Calculated properties

Calculations on tetragonal BeGeP2 (No. 122) with r²SCAN yield a maximum thickness-shear electromechanical coupling coefficient k² of 0.3 %, a thin-film piezo coefficient e31f (max.) of 0.14 C/m2 and a maximum energy harvesting figure of merit of 0.2 GPa.